DFT results

According to r2SCAN, rhodium(III) sulfate (Rh2(SO4)3) [R-3, #148] has a bulk modulus B0 of 74 GPa.

According to r2SCAN, the (111) surface of NiLa4S3 [P2/c, #13] (NM calculation) has a vacuum work function of 2.49 eV.

According to r²SCAN+rVV10, Mg4Rh2CuAgSb4 [Pc] has a density ρ of 6.55 g/cm^3, an energy relative to the most stable decomposition products of 26 meV per atom, a cohesive energy (E_coh) of 3.55 eV atom⁻¹ and an electronic DOS g(EF) of 0.40 per eV per atom.

According to r2SCAN, the (010) surface of Ta4CN3 [C2] has an E_surf of 3.09 J m⁻².